Formula, Space group, Method, Result
Li4AgAl, Immm, r²SCAN, occupation n_4d per Ag atom 9.8; Ag 4d-band center vs. EF (occupied states) -5.05 eV; occupation n_3p per Al atom 3.2; Al 3p-band center vs. EF (occupied states) -1.54 eV
TlCoScCl₆, C2, r2SCAN+U+rVV10, occupation n_3p per Cl atom 5.5; DOS-weighted average of E − E_VBM over occupied Cl 3p states -2.14 eV
MnAu₆In, C2/m, r²SCAN, occupation n_5p per In atom 2.5; In 5p-band center vs. EF (occupied states) -4.23 eV
CoO₂, Cm, r2SCAN+U+rVV10, occupation n_3d per Co atom 6.9; DOS-weighted average of E − E_VBM over occupied Co 3d states -3.58 eV; occupation n_2p per O atom 4.8; DOS-weighted average of E − E_VBM over occupied O 2p states -3.05 eV